Relaxed structures from a DFT study of a regular Si-O bond near the interface of monoclinic HfO2(001) on amorphous SiO2

They can include metastable forms and reference structures, such as a clean host or a free molecule. Learned potentials proposed many of the starting structures, and made any amorphous part.

A reaction's end (FHHf50O178Si39), relaxed in r2SCAN:
269
Lattice="11.4649 0 0 0.1224 11.5557 0 0 0 26.6217" pbc="T T T"
O 0.52 4.081 0.046
O 10.476 1.837 0.097
O 2.871 8.645 0.085
O 7.926 8.839 0.109
O 3.435 11.319 0.086
O 1.167 6.731 0.199
O 6.137 4.163 0.299
O 2.764 2.295 0.507
O 9.632 5.298 0.528
O 0.577 9.308 0.507
O 7.44 0.255 0.615
O 5.451 7.013 0.749
Hf 5.665 11.404 0.679
Hf 3.541 6.782 0.937
Hf 9.983 9.018 0.972
Hf 0.765 2.233 1.216
Hf 7.744 4.495 1.238
Hf 9.11 0.789 1.397
Hf 4.71 3.193 1.38
Hf 2.392 10.098 1.547
Hf 0.121 5.585 1.578
O 3.595 4.903 1.742
Hf 6.812 7.992 1.677
O 1.175 0.313 1.771
O 8.296 2.691 1.806
O 5.84 9.731 1.884
O 10.622 7.358 2.001
O 5.46 1.448 2.36
O 10.117 10.692 2.395
O 0.899 3.775 2.535
O 7.736 6.168 2.46
O 3.277 8.354 2.564
O 10.8 1.749 2.737
O 8.603 8.673 2.722
O 6.283 4.024 2.822
O 1.659 6.275 2.825
O 3.843 10.968 2.773
O 3.531 2.858 3.222
O 10.312 5.118 3.226
O 8.128 0.562 3.279
O 1.232 9.738 3.271
O 5.879 7.586 3.496
Hf 0.197 0.005 3.653
Hf 7.133 2.298 3.684
Hf 2.61 4.624 3.693
Hf 9.485 6.974 3.71
Hf 4.824 9.355 3.746
Hf 3.961 1.058 4.021
Hf 10.849 3.358 4.148
Hf 1.762 7.936 4.13
Hf 8.655 10.307 4.097
Hf 6.309 5.692 4.172
O 1.923 0.791 4.401
O 8.844 3.032 4.511
O 4.31 5.399 4.469
O 6.64 10.042 4.452
O 11.217 7.556 4.571
O 5.854 1.32 5.035
O 10.534 10.557 5.048
O 1.297 3.644 5.087
O 8.212 5.936 5.115
O 3.637 8.255 5.16
O 11.136 1.476 5.341
O 4.357 10.731 5.346
O 6.593 3.788 5.389
O 2.056 6.087 5.421
O 8.939 8.396 5.372
O 3.582 2.05 5.89
O 10.486 4.395 5.95
O 1.352 8.984 5.922
O 8.263 11.313 5.924
O 5.947 6.592 6.055
Hf 1.581 1.74 6.279
Hf 10.839 8.63 6.344
Hf 6.263 10.972 6.294
Hf 8.472 4.049 6.351
Hf 3.92 6.361 6.38
Hf 9.879 0.431 6.72
Hf 5.302 2.753 6.709
Hf 3.097 9.658 6.746
Hf 0.763 5.066 6.778
Hf 7.692 7.349 6.786
O 2.131 11.453 7.047
O 4.343 4.533 7.124
O 6.699 9.128 7.082
O 8.958 2.249 7.161
O 11.329 6.874 7.25
O 6.193 1.054 7.673
O 1.632 3.356 7.687
O 10.861 10.286 7.653
O 8.571 5.651 7.767
O 3.993 7.96 7.771
O 4.766 10.532 7.931
O 0.083 1.287 7.952
O 7 3.622 8.006
O 9.345 8.195 8.028
O 2.438 5.916 8.063
O 8.798 0.094 8.524
O 4.247 2.438 8.512
O 1.995 9.301 8.523
O 11.125 4.705 8.596
O 6.675 7.048 8.682
Hf 7.861 1.876 8.949
Hf 5.674 8.827 8.929
Hf 1.09 11.13 8.891
Hf 3.314 4.211 8.979
Hf 10.23 6.52 9.066
Hf 4.678 0.616 9.291
Hf 0.112 2.889 9.341
Hf 9.39 9.846 9.35
Hf 7.118 5.2 9.421
Hf 2.495 7.56 9.46
O 2.686 0.277 9.684
O 7.392 9.566 9.699
O 5.097 4.95 9.811
O 9.596 2.426 9.888
O 0.546 7.034 9.967
O 11.279 10.137 10.214
O 6.524 0.858 10.316
O 1.945 3.227 10.263
O 8.968 5.396 10.402
O 4.446 7.756 10.387
O 5.122 10.242 10.508
O 0.453 1.022 10.566
O 7.292 3.305 10.59
O 2.862 5.606 10.685
O 9.717 7.943 10.708
O 4.236 1.738 11.008
O 2.12 8.809 11.133
O 8.985 10.97 11.115
O 11.161 3.91 11.206
O 6.746 6.142 11.485
Hf 2.315 1.26 11.57
Hf 9.136 3.61 11.598
Hf 4.776 5.981 11.565
Hf 7.068 10.468 11.591
Hf 0.133 8.265 11.714
Hf 10.751 11.55 11.842
Hf 5.972 2.143 11.94
Hf 1.391 4.66 11.916
Hf 3.882 9.471 11.922
Hf 8.457 7.048 12.35
O 7.565 8.758 12.317
O 3.041 11.149 12.314
O 4.951 3.953 12.46
O 1.488 6.832 12.594
O 10.995 9.839 12.715
O 9.625 1.702 12.799
O 2.467 3.058 12.779
O 7.277 0.606 12.883
O 4.004 7.633 12.993
O 0.722 0.683 13.147
O 7.539 3.05 13.142
O 9.288 4.929 13.114
O 10.521 7.027 13.108
O 5.496 10.352 13.097
O 4.876 1.397 13.514
Si 3.737 3.746 13.536
O 3.255 5.345 13.498
O 0.426 4.74 13.63
Si 2.704 6.888 13.64
Si 8.243 1.667 13.676
Si 10.555 5.563 13.938
H 6.95 4.235 14.074
Si 5.208 11.508 14.228
O 8.214 7.047 14.34
O 1.599 9.829 14.263
Si 0.878 11.322 14.471
F 6.416 4.853 14.569
O 3.877 3.299 15.027
O 2.272 7.42 15.097
O 3.982 10.899 15.077
O 10.828 11.095 15.057
O 8.203 1.628 15.298
O 6.187 0.112 15.407
O 10.414 5.412 15.546
Si 1.574 8.82 15.551
O 8.929 9.249 15.609
O 1.614 0.426 15.692
Si 8.273 7.751 15.766
O 11.481 8.681 15.934
Si 10.353 9.866 16.02
Si 6.883 1.289 16.246
Si 2.964 11.089 16.294
O 6.789 7.844 16.377
O 5.968 2.625 16.458
Si 4.592 3.489 16.456
O 4.704 5.082 16.703
O 2.409 9.6 16.707
O 9.101 7.003 16.977
Si 10.288 5.915 17.079
O 3.505 2.924 17.507
O 10.308 10.436 17.515
O 3.492 0.279 17.557
O 0.214 6.599 17.555
O 4.591 7.637 17.613
O 7.222 0.716 17.72
Si 6.091 8.266 17.756
Si 4.218 6.074 17.887
O 6.299 9.854 17.886
O 2.646 5.948 18.147
O 10.03 4.761 18.233
Si 3.1 1.632 18.369
O 1.522 1.586 18.697
Si 7.034 11.022 18.73
Si 1.243 6.396 18.779
O 6.677 7.632 19.144
Si 10.08 10.594 19.094
O 5.041 5.567 19.184
O 8.476 10.616 19.374
O 10.708 0.387 19.563
O 1.418 7.759 19.612
O 4.003 1.698 19.692
Si 10.734 4.416 19.69
O 0.655 5.251 19.755
Si 0.403 1.465 19.869
O 11.088 2.868 19.929
O 10.788 9.366 19.886
O 5.961 11.334 19.898
Si 6.164 6.371 20.014
O 7.411 5.414 20.326
Si 0.772 8.94 20.482
O 1.832 10.177 20.461
Si 4.845 0.764 20.697
O 9.817 4.833 20.96
O 1.207 1.047 21.239
O 5.449 6.777 21.424
O 5.879 1.695 21.508
O 3.698 0.004 21.593
Si 8.346 4.997 21.573
Si 2.211 11.272 21.612
O 5.222 4.164 21.974
O 0.582 8.492 22.034
O 7.76 3.587 22.183
Si 6.258 2.984 22.377
Si 5.027 5.676 22.533
O 8.302 6.188 22.699
O 1.716 10.625 23.04
O 3.537 5.811 23.083
Si 0.751 9.338 23.402
O 5.992 5.823 23.826
O 6.051 2.462 23.906
O 10.77 9.804 23.939
Si 7.382 6.596 23.988
O 10.114 0.693 24.322
O 7.096 8.158 24.256
O 11.229 2.979 24.408
O 1.695 4.686 24.356
Si 3.21 5.175 24.547
O 8.27 10.399 24.492
O 3.515 1.427 24.583
O 1.33 8.401 24.588
O 10.69 5.493 24.752
Si 9.799 10.755 24.793
Si 4.794 2.426 24.898
O 4.128 3.887 24.929
Si 0.319 4.355 25.058
Si 11.077 1.605 25.198
O 8.123 6.016 25.316
Si 7.26 9.407 25.292
O 1.11 1.059 25.665
O 3.447 6.229 25.691
O 5.929 10.196 25.713
Si 9.669 6.209 25.775
Si 2.744 1.088 25.972
O 10.124 7.72 26
Si 1.371 8.215 26.187
O 5.201 1.827 26.37
O 9.965 10.76 26.413

A reaction's end (FHHf50O178Si39), relaxed in r2SCAN:
269
Lattice="11.4649 0 0 0.1224 11.5557 0 0 0 26.6217" pbc="T T T"
O 0.526 4.076 0.044
O 10.487 1.829 0.094
O 2.883 8.642 0.08
O 7.936 8.844 0.101
O 3.447 11.317 0.088
O 1.178 6.728 0.201
O 6.14 4.161 0.291
O 2.772 2.295 0.502
O 9.641 5.293 0.523
O 0.588 9.305 0.506
O 7.451 0.254 0.6
O 5.464 7.021 0.717
Hf 5.678 11.404 0.676
Hf 3.559 6.782 0.932
Hf 9.992 9.016 0.968
Hf 0.773 2.228 1.217
Hf 7.751 4.491 1.228
Hf 9.116 0.787 1.394
Hf 4.719 3.19 1.381
Hf 2.402 10.092 1.549
Hf 0.132 5.58 1.579
O 3.612 4.907 1.748
Hf 6.818 7.993 1.666
O 1.19 0.311 1.773
O 8.305 2.688 1.799
O 5.846 9.732 1.879
O 10.633 7.355 1.995
O 5.465 1.442 2.354
O 7.738 6.166 2.441
O 10.125 10.689 2.389
O 0.909 3.769 2.534
O 3.281 8.347 2.559
O 10.81 1.743 2.736
O 8.609 8.668 2.711
O 6.289 4.015 2.812
O 1.66 6.265 2.837
O 3.847 10.962 2.782
O 3.534 2.85 3.221
O 10.318 5.112 3.218
O 8.128 0.556 3.265
O 1.238 9.731 3.268
O 5.868 7.575 3.468
Hf 0.21 0.002 3.655
Hf 7.138 2.293 3.681
Hf 2.618 4.618 3.698
Hf 9.494 6.97 3.701
Hf 4.83 9.351 3.746
Hf 3.966 1.054 4.028
Hf 10.86 3.355 4.148
Hf 1.768 7.932 4.132
Hf 8.663 10.304 4.089
Hf 6.311 5.689 4.155
O 1.934 0.779 4.413
O 6.648 10.029 4.448
O 8.853 3.026 4.503
O 4.317 5.376 4.482
O 11.225 7.544 4.572
O 5.859 1.32 5.029
O 10.542 10.556 5.043
O 1.31 3.637 5.088
O 8.211 5.934 5.087
O 3.642 8.253 5.159
O 11.149 1.472 5.342
O 6.596 3.784 5.382
O 2.072 6.083 5.438
O 8.952 8.4 5.356
O 4.367 10.726 5.352
O 3.592 2.05 5.906
O 10.498 4.397 5.94
O 1.356 8.988 5.918
O 8.269 11.328 5.9
O 5.944 6.618 6.011
Hf 1.591 1.734 6.293
Hf 8.481 4.045 6.338
Hf 10.848 8.617 6.347
Hf 6.271 10.981 6.288
Hf 3.933 6.357 6.387
Hf 9.892 0.416 6.71
Hf 5.311 2.759 6.725
Hf 0.779 5.049 6.787
Hf 7.688 7.362 6.753
Hf 3.098 9.649 6.752
O 6.722 9.16 7.09
O 2.149 11.45 7.073
O 8.989 2.243 7.152
O 4.379 4.546 7.163
O 11.348 6.869 7.257
O 6.188 1.05 7.666
O 1.637 3.336 7.691
O 8.57 5.672 7.716
O 10.87 10.277 7.65
O 3.993 7.957 7.775
O 4.766 10.534 7.945
O 0.086 1.265 7.961
O 7.025 3.601 7.979
O 9.348 8.191 8.018
O 2.45 5.902 8.096
O 8.772 0.064 8.494
O 1.992 9.283 8.522
O 4.272 2.448 8.565
O 11.134 4.686 8.581
O 6.628 7.051 8.58
Hf 7.883 1.868 8.921
Hf 5.67 8.835 8.923
Hf 1.095 11.11 8.902
Hf 3.374 4.244 9.043
Hf 10.233 6.501 9.059
Hf 4.679 0.61 9.311
Hf 0.128 2.88 9.336
Hf 9.374 9.832 9.343
Hf 7.125 5.243 9.364
Hf 2.497 7.537 9.49
O 2.69 0.27 9.728
O 7.388 9.511 9.746
O 9.6 2.389 9.896
O 5.14 4.926 9.863
O 0.544 6.982 9.996
O 11.246 10.129 10.211
O 6.538 0.881 10.294
O 1.962 3.25 10.272
O 9.015 5.277 10.284
O 4.45 7.809 10.41
O 5.129 10.281 10.522
O 0.459 1.016 10.571
O 7.273 3.305 10.576
O 9.689 7.909 10.703
O 2.919 5.646 10.753
O 4.264 1.679 11.118
O 2.062 8.851 11.101
O 8.961 11 11.099
O 11.166 3.885 11.201
O 6.88 6.295 11.188
Hf 2.297 1.281 11.593
Hf 9.138 3.631 11.576
Hf 7.057 10.482 11.587
Hf 4.932 6.095 11.65
Hf 11.534 8.281 11.703
Hf 10.606 0.014 11.836
Hf 6.041 2.241 11.865
Hf 1.361 4.723 11.889
Hf 3.803 9.509 11.889
O 7.651 8.857 12.441
O 3.018 11.187 12.396
O 4.923 3.955 12.486
Hf 8.376 7.087 12.452
O 1.416 6.868 12.582
O 10.978 9.872 12.726
O 9.6 1.663 12.811
O 2.44 3.115 12.794
O 7.177 0.646 12.877
O 3.84 7.786 13.013
O 7.541 3.061 13.11
O 9.267 4.971 13.078
O 10.469 7.08 13.128
O 5.492 10.278 13.105
O 0.703 0.709 13.156
F 5.836 6.256 13.396
Si 3.675 3.89 13.508
O 0.384 4.779 13.606
O 3.166 5.418 13.602
Si 2.615 6.96 13.646
O 4.807 1.222 13.722
Si 8.206 1.682 13.655
Si 10.517 5.603 13.934
O 1.566 9.818 14.294
H 4.426 1.835 14.384
O 8.265 7.031 14.448
Si 5.252 11.259 14.351
Si 0.89 11.331 14.467
O 3.956 3.259 14.945
O 2.165 7.408 15.128
O 10.858 11.138 15.111
O 4.051 10.649 15.22
O 8.174 1.602 15.281
O 10.394 5.436 15.549
O 6.378 11.528 15.469
O 1.727 0.422 15.633
Si 1.482 8.805 15.577
O 8.88 9.319 15.666
Si 8.3 7.788 15.838
O 11.387 8.68 15.936
Si 10.324 9.916 16.048
Si 6.903 1.221 16.256
Si 2.951 10.998 16.338
O 5.921 2.529 16.419
Si 4.572 3.435 16.448
O 6.809 7.836 16.429
O 4.705 5.022 16.678
O 2.275 9.576 16.774
O 9.156 7.063 17.043
Si 10.317 5.941 17.084
O 3.446 2.849 17.432
O 0.271 6.587 17.536
O 10.31 10.484 17.545
O 3.479 0.213 17.588
O 4.596 7.606 17.608
O 7.241 0.704 17.748
Si 6.085 8.263 17.784
Si 4.244 6.039 17.874
O 6.277 9.852 17.913
O 10.051 4.786 18.24
O 2.68 5.901 18.17
Si 3.076 1.583 18.363
O 1.505 1.538 18.703
Si 1.278 6.391 18.781
Si 7.035 11.007 18.758
O 5.102 5.524 19.142
Si 10.078 10.593 19.126
O 6.664 7.642 19.177
O 8.472 10.587 19.402
O 10.68 0.391 19.624
O 1.454 7.765 19.598
O 4.011 1.707 19.66
Si 10.749 4.431 19.695
O 0.669 5.267 19.768
Si 0.392 1.461 19.89
O 11.104 2.879 19.918
O 10.808 9.356 19.884
O 5.958 11.336 19.913
Si 6.173 6.355 20.017
O 7.431 5.418 20.335
Si 0.798 8.938 20.476
O 1.841 10.191 20.459
Si 4.844 0.783 20.692
O 9.833 4.833 20.97
O 1.206 1.058 21.256
O 5.424 6.759 21.405
O 5.883 1.715 21.488
O 3.695 0.033 21.589
Si 8.362 4.999 21.585
Si 2.212 11.28 21.619
O 5.227 4.163 21.976
O 0.613 8.484 22.026
O 7.77 3.591 22.19
Si 6.268 2.988 22.38
Si 5.023 5.673 22.535
O 8.314 6.194 22.704
O 1.726 10.621 23.041
O 3.533 5.808 23.082
Si 0.762 9.328 23.399
O 5.997 5.832 23.817
O 6.059 2.449 23.9
O 10.775 9.792 23.92
Si 7.388 6.601 23.992
O 10.133 0.682 24.312
O 7.103 8.162 24.251
O 11.23 2.972 24.407
O 1.698 4.67 24.351
Si 3.21 5.165 24.545
O 8.28 10.4 24.48
O 3.524 1.42 24.581
O 1.338 8.395 24.587
O 10.696 5.488 24.748
Si 9.811 10.746 24.783
Si 4.802 2.419 24.895
O 4.139 3.881 24.911
Si 0.322 4.348 25.057
Si 11.088 1.596 25.196
O 8.128 6.016 25.317
Si 7.268 9.413 25.287
O 1.121 1.052 25.662
O 3.447 6.216 25.69
O 5.936 10.201 25.703
Si 9.678 6.206 25.773
Si 2.753 1.084 25.973
O 10.133 7.717 25.995
Si 1.383 8.211 26.187
O 5.209 1.826 26.367
O 9.98 10.75 26.401

A reaction's end (FHHf50O178Si39), relaxed in r2SCAN:
269
Lattice="11.4649 0 0 0.1224 11.5557 0 0 0 26.6217" pbc="T T T"
O 0.52 4.081 0.047
O 10.481 1.833 0.097
O 2.871 8.648 0.08
O 7.928 8.838 0.107
O 3.44 11.321 0.087
O 1.171 6.731 0.202
O 6.139 4.167 0.3
O 2.766 2.297 0.507
O 9.63 5.299 0.525
O 0.578 9.308 0.506
O 7.442 0.256 0.614
O 5.455 7.019 0.743
Hf 5.669 11.404 0.68
Hf 3.545 6.786 0.932
Hf 9.985 9.018 0.972
Hf 0.768 2.234 1.218
Hf 7.747 4.496 1.24
Hf 9.112 0.79 1.398
Hf 4.713 3.197 1.384
Hf 2.393 10.098 1.547
Hf 0.122 5.586 1.579
O 3.597 4.908 1.741
Hf 6.814 7.994 1.678
O 1.177 0.314 1.771
O 8.298 2.692 1.807
O 5.844 9.734 1.887
O 10.622 7.358 2.001
O 5.461 1.449 2.363
O 10.118 10.693 2.395
O 0.9 3.776 2.536
O 7.736 6.17 2.461
O 3.277 8.354 2.561
O 10.802 1.749 2.738
O 8.604 8.674 2.724
O 6.284 4.025 2.822
O 1.655 6.275 2.83
O 3.843 10.968 2.776
O 3.531 2.861 3.221
O 10.31 5.118 3.225
O 8.127 0.562 3.279
O 1.233 9.739 3.27
O 5.877 7.587 3.494
Hf 0.199 0.006 3.655
Hf 7.134 2.299 3.685
Hf 2.61 4.628 3.695
Hf 9.486 6.976 3.712
Hf 4.825 9.357 3.747
Hf 3.961 1.06 4.021
Hf 10.85 3.359 4.149
Hf 1.762 7.939 4.131
Hf 8.656 10.309 4.099
Hf 6.309 5.695 4.172
O 1.923 0.792 4.402
O 8.846 3.032 4.513
O 4.311 5.402 4.47
O 6.641 10.042 4.457
O 11.217 7.558 4.574
O 5.855 1.322 5.038
O 10.535 10.56 5.049
O 1.298 3.647 5.087
O 8.212 5.939 5.114
O 3.638 8.259 5.159
O 11.138 1.479 5.344
O 4.359 10.735 5.349
O 6.593 3.791 5.385
O 2.058 6.09 5.425
O 8.941 8.399 5.375
O 3.582 2.056 5.887
O 10.487 4.401 5.949
O 1.354 8.988 5.923
O 8.263 11.32 5.925
O 5.947 6.599 6.053
Hf 1.582 1.744 6.281
Hf 8.473 4.052 6.35
Hf 10.841 8.633 6.348
Hf 6.265 10.977 6.298
Hf 3.921 6.366 6.381
Hf 9.88 0.434 6.724
Hf 5.302 2.757 6.708
Hf 3.099 9.663 6.748
Hf 0.762 5.07 6.78
Hf 7.692 7.354 6.788
O 4.344 4.537 7.124
O 6.705 9.137 7.089
O 2.134 11.458 7.05
O 8.964 2.255 7.166
O 11.332 6.879 7.256
O 6.196 1.059 7.679
O 1.632 3.361 7.686
O 10.863 10.29 7.654
O 8.571 5.655 7.765
O 3.994 7.966 7.77
O 4.77 10.54 7.937
O 0.084 1.289 7.956
O 7 3.628 7.995
O 9.346 8.197 8.034
O 2.439 5.919 8.066
O 8.795 0.095 8.527
O 4.246 2.44 8.506
O 1.995 9.305 8.524
O 11.122 4.707 8.597
O 6.669 7.053 8.677
Hf 7.86 1.882 8.949
Hf 5.678 8.836 8.932
Hf 1.095 11.136 8.895
Hf 3.311 4.21 8.977
Hf 10.23 6.522 9.072
Hf 4.689 0.629 9.304
Hf 0.106 2.892 9.346
Hf 7.12 5.203 9.414
Hf 9.39 9.851 9.355
Hf 2.49 7.566 9.46
O 2.697 0.283 9.687
O 7.396 9.558 9.716
O 5.093 4.949 9.812
O 9.593 2.417 9.897
O 0.547 7.03 9.976
O 11.281 10.136 10.213
O 6.534 0.867 10.332
O 1.943 3.231 10.261
O 8.962 5.4 10.399
O 4.443 7.765 10.384
O 5.13 10.248 10.518
O 0.464 1.024 10.568
O 7.282 3.323 10.568
O 2.861 5.609 10.692
O 9.721 7.941 10.717
O 4.245 1.775 11.007
O 2.12 8.813 11.135
O 8.993 10.962 11.125
O 11.161 3.905 11.208
Hf 4.774 5.992 11.549
O 6.741 6.158 11.475
Hf 2.331 1.27 11.565
Hf 9.12 3.604 11.605
Hf 7.076 10.464 11.611
Hf 0.129 8.27 11.721
Hf 10.638 0.004 11.839
Hf 1.384 4.666 11.913
Hf 3.882 9.475 11.921
Hf 5.996 2.165 11.959
O 7.585 8.761 12.349
O 3.047 11.157 12.309
Hf 8.453 7.035 12.352
O 4.987 3.996 12.53
O 1.48 6.85 12.607
O 11.034 9.857 12.725
O 9.65 1.673 12.807
O 2.476 3.068 12.776
O 7.277 0.587 12.905
O 4.005 7.63 12.99
O 7.581 3.027 13.088
O 9.306 4.945 13.087
O 10.505 7.056 13.144
O 5.487 10.348 13.116
O 0.735 0.69 13.158
O 4.879 1.409 13.508
Si 3.73 3.759 13.546
O 3.234 5.349 13.527
O 0.432 4.756 13.626
Si 2.702 6.896 13.646
Si 8.258 1.662 13.67
Si 10.555 5.567 13.936
Si 5.206 11.524 14.227
O 8.125 6.958 14.342
O 1.621 9.841 14.284
Si 0.862 11.31 14.462
O 3.885 3.301 15.036
O 2.301 7.437 15.109
O 3.951 10.957 15.069
O 10.823 11.075 15.064
O 8.204 1.624 15.292
O 6.165 0.128 15.424
O 10.395 5.408 15.535
O 8.952 9.179 15.524
Si 1.595 8.828 15.568
O 1.571 0.44 15.72
Si 8.259 7.706 15.745
O 11.505 8.673 15.946
Si 10.343 9.825 15.998
Si 6.89 1.304 16.242
H 0.649 1.902 16.285
Si 2.959 11.115 16.306
F 0.076 2.635 16.378
O 5.989 2.659 16.444
O 6.788 7.852 16.378
Si 4.598 3.496 16.464
O 4.733 5.099 16.664
O 2.42 9.625 16.723
O 9.087 6.978 16.969
Si 10.278 5.888 17.072
O 3.524 2.951 17.533
O 0.207 6.573 17.543
O 10.231 10.376 17.495
O 3.498 0.314 17.557
O 4.595 7.647 17.609
O 7.211 0.733 17.724
Si 6.098 8.275 17.758
Si 4.227 6.082 17.864
O 6.309 9.86 17.887
O 2.655 5.948 18.12
O 10.007 4.754 18.239
Si 3.119 1.657 18.394
O 1.542 1.599 18.706
Si 7.033 11.036 18.732
Si 1.242 6.368 18.76
O 6.679 7.631 19.144
Si 10.068 10.576 19.077
O 5.054 5.558 19.151
O 8.471 10.636 19.39
O 10.731 0.364 19.494
O 1.4 7.727 19.607
O 4.021 1.718 19.713
Si 10.73 4.395 19.677
O 0.669 5.206 19.726
Si 0.398 1.454 19.852
O 11.065 2.843 19.934
O 10.782 9.355 19.875
O 5.953 11.336 19.896
Si 6.166 6.36 20.001
O 7.412 5.405 20.318
Si 0.763 8.916 20.473
O 1.832 10.147 20.452
Si 4.847 0.761 20.712
O 9.825 4.831 20.953
O 1.189 1.018 21.224
O 5.437 6.76 21.405
O 5.883 1.675 21.537
Si 8.353 4.993 21.565
Si 2.201 11.25 21.599
O 3.809 11.55 21.583
O 5.226 4.151 21.972
O 0.569 8.477 22.028
O 7.767 3.583 22.178
Si 6.268 2.978 22.386
Si 5.027 5.665 22.525
O 8.305 6.189 22.686
O 1.711 10.607 23.029
O 3.538 5.8 23.078
Si 0.742 9.324 23.396
O 5.996 5.825 23.813
O 6.066 2.472 23.92
O 10.764 9.796 23.934
Si 7.386 6.597 23.978
O 10.122 0.689 24.32
O 7.1 8.159 24.251
O 11.229 2.978 24.409
O 1.699 4.68 24.358
Si 3.213 5.173 24.546
O 8.269 10.402 24.491
O 3.526 1.43 24.585
O 1.324 8.393 24.585
O 10.696 5.495 24.752
Si 9.8 10.752 24.791
Si 4.802 2.43 24.905
O 4.134 3.889 24.933
Si 0.321 4.354 25.059
Si 11.082 1.603 25.198
O 8.127 6.016 25.305
Si 7.261 9.407 25.291
O 1.116 1.059 25.662
O 3.449 6.234 25.685
O 5.93 10.195 25.714
Si 9.671 6.21 25.772
Si 2.749 1.09 25.973
O 10.127 7.72 26
Si 1.371 8.214 26.185
O 5.206 1.83 26.377
O 9.967 10.757 26.411
